monoclinic Ba2CrNpS6 (barium chromium neptunium sulfide) (C2/m, monoclinic), Mössbauer signal from 237Np nuclei
functional: r2SCAN meta-GGA
Np isomer shift δ (vs. NpAl2): -18 mm/s

triclinic GaNpO4(OH)2 (P-1, triclinic), Mössbauer signal from 237Np nuclei
functional: r2SCAN meta-GGA
Np isomer shift δ (vs. NpAl2): -78 mm/s
Np quadrupole coupling constant: -113.12 mm/s
electric field gradient V_zz at Np: -57.8 ×10²¹ V/m²
η of the EFG at Np: 0.41

cubic Ba2NpTiO6 (barium neptunium titanium oxide) (Fm-3m, cubic), Mössbauer signal from 237Np nuclei
functional: r2SCAN meta-GGA
Np isomer shift δ (vs. NpAl2): -13 mm/s

orthorhombic CsScNpS5 (cesium scandium neptunium sulfide) (Cmcm, orthorhombic), Mössbauer signal from 237Np nuclei
functional: r²SCAN+rVV10
Np isomer shift δ (vs. NpAl2): 1 mm/s

rhombohedral Ac6NpO12 (actinium neptunium oxide) (R-3, rhombohedral), Mössbauer signal from 237Np nuclei
functional: r2SCAN meta-GGA
Np isomer shift δ (vs. NpAl2): -59 mm/s

cubic Ba2MgNpO6 (barium magnesium neptunium oxide) (Fm-3m, cubic), Mössbauer signal from 237Np nuclei
functional: r2SCAN meta-GGA
Np isomer shift δ (vs. NpAl2): -64 mm/s

Rb5Np2O8(O2)2 (C2/m), 237Np Mössbauer spectrum
functional: r2SCAN meta-GGA
Np isomer shift δ (vs. NpAl2): -71 mm/s

orthorhombic NpMoC2 (neptunium molybdenum carbide) (Pnma, orthorhombic), Mössbauer signal from 237Np nuclei
functional: r2SCAN meta-GGA
Np isomer shift δ (vs. NpAl2): -12 mm/s